Calculations on Nb4Pt in R-3m with PET-OMat-S (machine-learned potential) yield an elastic tensor component C44 of 60.18 GPa, a ν_H of 0.357, a longitudinal acoustic velocity (polycrystalline average) of 5.002 km/s, an isotropic aggregate V_S of 2.359 km/s and a Debye temperature Θ_D from the average sound velocity of 303.3 K. Calculations on Mn3Co4Ge2 in P-3m1 with PET-OMat-S (machine-learned potential) yield an elastic tensor component C44 of 66.16 GPa, a ν_H of 0.300, a longitudinal acoustic velocity (polycrystalline average) of 5.548 km/s, an isotropic aggregate V_S of 2.967 km/s and a Debye temperature Θ_D from the average sound velocity of 432.6 K. Calculations on YAlO2S in P4mm with PET-OMAD-S (machine-learned potential) yield an elastic tensor component C44 of 36.32 GPa, a ν_H of 0.282, a longitudinal acoustic velocity (polycrystalline average) of 6.906 km/s, an isotropic aggregate V_S of 3.804 km/s and a Debye temperature Θ_D from the average sound velocity of 519.0 K. Calculations on HfTa2Mo in P4/mmm with PET-MAD-S 1.6 (machine-learned potential) yield an elastic tensor component C44 of 78.22 GPa, a ν_H of 0.294, a longitudinal acoustic velocity (polycrystalline average) of 4.007 km/s, an isotropic aggregate V_S of 2.164 km/s and a Debye temperature Θ_D from the average sound velocity of 272.3 K.